We ran PBEsol ΔSCF on r²SCAN+rVV10 geometries on a surface Al atom (bonded to 3 O, and to F of the adsorbate; 0.2 Å below the adsorbate-free surface's top heavy atom) beside reacted WF6 (split into F5W (on Al and O) and F (on Al)) on bare a-Al2O3 surface (coverage 0.90 per nm²) (remark: its lab check passed, but had no case like this; one small patch, and a learned potential made the glass; other products may be lower) and found that its Al 2p3/2 chemical shift referenced to the substrate's own Al 2p3/2 line is 0.50 eV.
When a surface Al atom (bonded to 3 N, and to N of the adsorbate; 0.1 Å below the adsorbate-free surface's top heavy atom; one of 2 alike) beside intact adsorbed N2H4 on pristine AlN (10-10) facet (coverage 1.08 per nm²) is calculated with r²SCAN ΔSCF on r²SCAN+rVV10 geometries (remark: its lab check passed, but had no case like this), the Al 2p3/2 chemical shift referenced to the substrate's own Al 2p3/2 line is 0.48 eV, the ΔBE_initial(Al 2p3/2) vs. substrate peak is 0.29 eV and the screening component of the substrate-referenced aluminum 2p3/2 binding-energy shift is 0.19 eV.